According to HSE, cubic perovskite MnKF3 in Pm-3m has an enthalpy of formation of -2.9 eV/atom.

At the r²SCAN level, In4(P2S6)3 in P21/c shows a calculated minimum direct energy gap of 1.92 eV.

According to r²SCAN+rVV10, pyrite FeS2 in Pa-3 has a longitudinal sound speed cl of 8.40 km s⁻¹, a transverse elastic wave velocity of 5.40 km s⁻¹ and a characteristic Debye temperature Θ of 747 K. In the lab, it shows a longitudinal speed of sound of 7.9 km/s (pyrite, mean value for mineral), a transverse speed of sound of 5.45 km/s (pyrite) and a Debye temperature of 645 K (pyrite, calorimetric).

At the HSE06+D3 level, wurtzite CdS (remark: the highest of several in any direction) shows a LO phonon frequency at Γ of 310 1/cm. In the lab, it shows a zone-centre LO phonon of 38 meV (approximate value).